Simulation summary

PBEsol gives the band of the bend of OH bonded to Si (mixed with the Si-O stretch of OH bonded to Si; motion of the slab's own bonds; one mode per cell) at the reacting site after the step O-H* + O-Ru(EtCp)* → (O)2Ru* + EtCpH (earlier: Ru(EtCp)(dmpd) binds at O-H and loses dmpd as Hdmpd; dmpd = 2,4-dimethylpentadienyl) on amorphous SiO2 surface with 4.1 OH groups per nm² (cell covering 1.5 square nanometres) (remark: such values missed their lab check in r2SCAN+rVV10; one small patch, and a learned potential made the glass; the product may have lower forms) a harmonic vibrational wavenumber ν̃ of 810 cm⁻¹.